Computed values

Crystal  Space group  System  Method  Result
TiIrRhPt  Pmmm, #47  uniaxially strained by -3% along [100]  PBEsol  mean atomic volume 14.0 Å³ per atom
ZrAsP  P4/nmm  -  PET-OMat-S (machine-learned potential)  ΔEf -0.92 eV/atom
Y3HfZn4  P4/mmm, #123  -  PBEsol  mean atomic volume 20.6 Å³ per atom
WPtCd  P4/nmm, #129  biaxially strained by +1.5% in the (001) plane  WC  average DOS within approximately ±0.2 eV of the Fermi level 0.500 states/eV per atom